First-principles data

When RuO3 (space group Pnma) is calculated with r2SCAN+rVV10, the volume is 10.8 Å3/atom.